Computed values

crystal & space group & theory & result \\
\hline
Mg$_{2}$ZrPbO$_{6}$ & R3 & DFT-r2SCAN & bulk modulus 149 GPa \\
YLuIn$_{2}$Al$_{4}$ & P4/mmm & DFT-r2SCAN & elastic constant C33 150.8 GPa; elastic constant C44 58.62 GPa; Poisson's ratio (Hill average) 0.189; longitudinal speed of sound in a polycrystal 4.982 km/s; transverse speed of sound in a polycrystal 3.085 km/s; elastic Debye temperature 370.9 K \\